Computed values

When the reaction Ir(C2H4)2(Cp)* → Ir(C2H4)2* + (Cp)* on Ir(111) precovered with 1.9 (Cp) per nm² (1.61 nm² cell) is calculated with harmonic transition-state theory on optB88-vdW//rev-vdW-DF2 (remark: the same calculation in rev-vdW-DF2 missed its lab check on clean surfaces' barriers; the layer has a lower arrangement that the search missed; the path may rise further; only an estimate, as no saddle converged; may be too fast, as any rise to the separated fragments isn't counted), the log10 of the forward rate constant in s⁻¹ (200 °C) is 2.7, the log10 of the forward rate constant in s⁻¹ (300 °C) is 4.4 and the log10 of the forward rate constant in s⁻¹ (400 °C) is 5.6.